gas-phase protolysis Mo(CH2CHCH2)Cp(CO)2 + HBr → MoCpBr(CO)2 + CH3CHCH2 by ωB97X-D3(BJ) => ΔSr(T = 298 K, P = 1 bar) 56.3 J/(mol K), ΔZPE of reaction 5.4 kJ/mol